Simulation summary

Calculations on ScBi3O6 [P21/c] with HSE06 yield a volume of 14.6 Å³/atom.